DFT results

Q: What does r2SCAN meta-GGA give for monoclinic In₂La₃Ba (space group Pm)?
A: The elastic constant C44 is 16.8 GPa, the elastic constant C55 is 19.8 GPa, the elastic constant C66 is 20.2 GPa, the elastic constant C15 is 0.3 GPa, the elastic constant C25 is 0.2 GPa and the elastic constant C35 is 2.4 GPa.

Task: estimate the r2SCAN meta-GGA result for tetragonal CuRh₅Mn₂B₂ (space group P4/mbm).
Answer: Mn 3d contribution to N(EF) in states per eV per Mn atom 0.15, Rh 4d contribution to N(EF) in states per eV per Rh atom 0.53, Cu 3d contribution to N(EF) in states per eV per Cu atom 0.31 and B 2p contribution to N(EF) in states per eV per B atom 0.13

Task: estimate the r2SCAN meta-GGA result for ScAgGaSn (space group Pmmm).
Answer: ⟨q_Bader⟩(Sc) 1.45 e, ⟨q_Bader⟩(Ag) -0.55 e, ⟨q_Bader⟩(Ga) -0.41 e and ⟨q_Bader⟩(Sn) -0.50 e

Q: What does r2SCAN meta-GGA give for rhombohedral SnY₂CaO₆ (space group R3)?
A: The electronic band gap at the r2SCAN level without SOC is 4.26 eV.

Task: estimate the r²SCAN+U result for monoclinic Pu₃AgK₄O₁₂ (space group C2/m).
Answer: opposite-spin valence band edge below the VBM 0.01 eV and conduction band edge splitting ΔEc between spin channels 0.39 eV

Task: estimate the r2SCAN meta-GGA result for orthorhombic Zn₆Cu₆Sc (space group Immm).
Answer: ratio of absorption cross-section to particle volume for a small sphere suspended in water at wavelengths of 400 to 700 nm 21 μm²/μm³ and ratio of absorption cross-section to particle volume for a small sphere suspended in water at wavelengths of 700 to 1350 nm 2.5 μm²/μm³

Q: What does r2SCAN meta-GGA give for tetragonal Cu₃IrCa₂Ge₄ (space group P4̄m2)?
A: The interband part of Im ε(ω) at a photon energy of 3 eV is 8.2 and the interband part of Im ε(ω) at a photon energy of 5 eV is 8.1.

Task: estimate the r2SCAN meta-GGA result for orthorhombic Zn₂Au₂La₃Si₄ (space group Immm).
Answer: worst-axis ρ0λ 56.4 ×10⁻¹⁶ Ω m²

Q: What does r2SCAN meta-GGA give for rhombohedral Sn₂AuPd₄Ca (space group R3̄m)?
A: The worst-axis ρ0λ is 28.0 ×10⁻¹⁶ Ω m².

Q: What does r2SCAN meta-GGA give for hexagonal Ga₃Ir₂RhZr₃ (space group P6̄2m)?
A: The worst-axis ρ0λ is 30.6 ×10⁻¹⁶ Ω m².

Q: What does r²SCAN+rVV10 give for C8H16Cl3N4S2Sb (space group P-1)?
A: The E(VB) − E(VB−1) is 0.17 eV.

Task: estimate the r²SCAN+rVV10 result for monoclinic Hf₃Te₄ (space group C2/m).
Answer: Hf 5d electron count per atom (filled states) 3.2, occupied Hf 5d band centre relative to EF -2.86 eV, Te 5s electron count per atom (filled states) 1.7, occupied Te 5s band centre relative to EF -12.30 eV, Te 5p electron count per atom (filled states) 4.3 and occupied Te 5p band centre relative to EF -3.98 eV

Task: estimate the r2SCAN meta-GGA result for monoclinic In₃MgY₆ (space group P2₁/m).
Answer: DOS at EF 0.73 per eV per atom

Q: What does r2SCAN meta-GGA give for orthorhombic InZr₂B₂ (space group Cmmm)?
A: The incompressibility is 117 GPa.

Task: estimate the r2SCAN meta-GGA result for monoclinic Zn₃AgBa₂ (space group Cm).
Answer: interband part of Im ε(ω) at a photon energy of 0.5 eV 71, interband part of Im ε(ω) at a photon energy of 0.75 eV 54, interband part of Im ε(ω) at a photon energy of 1 eV 36, interband part of Im ε(ω) at a photon energy of 1.25 eV 22, interband part of Im ε(ω) at a photon energy of 1.5 eV 17 and interband part of Im ε(ω) at a photon energy of 2 eV 18

Q: What does r²SCAN+U give for monoclinic RuCuBaO₅ (space group C2/c)?
A: The net magnetization is 0.0 Bohr magnetons per atom.